crystal, space group, system, functional, result, experiment
černýite (Cu₂CdSnS₄), -, +1% axial strain in the [110] direction, r2SCAN meta-GGA, calculated lowest direct bandgap 0.287 eV, unstrained Cu2CdSnS4 (I-42m): band gap 1.37 eV
MgHg₂Pb₂Te₅, "Imm2, no. 44", -, TASK, calculated E_g 1.2 eV, -
GaTlF6, R-3, -, PET-MAD-S 1.6 (machine-learned potential), G_H 25.26 GPa; Hill-averaged Young's modulus 60.58 GPa; elastic modulus C11 59.90 GPa; elastic modulus C12 0.64 GPa; elastic modulus C13 31.34 GPa; elastic modulus C33 85.06 GPa, -
PbMnWO₆, "P312, no. 149", -, vdW-DF-C09, net magnetic moment μ 0.3 μB/atom, -
BaSrAu3Ge4As, Pmm2, -, SevenNet-0 (machine-learned potential), wavenumber of the lowest-lying optical phonon at the Brillouin zone centre (negative if imaginary) 16.72 1/cm, -
Pb₃Mg₂Sn₃S₈, "Cm, no. 8", -, DFT (PBEsol), volumetric mass density 5.798 g/cm³; average nearest-neighbor distance 2.781 Å; lattice parameter along the a axis 26.62 Å; b 4.003 Å; c-axis lattice parameter 6.924 Å; conventional unit cell angle β 95.08 deg, -
Ba3CaRu2S9, P-3m1, -, MACE-MPA-0 (machine-learned potential), cell volume per atom 24 Å³ per atom, -
C12H10Cl2ZnN2O4, P-1, on the lattice of C12H10Cl2HgN2O4, rVV10, harmonic mean of the directional hole effective masses 4.506 mₑ, -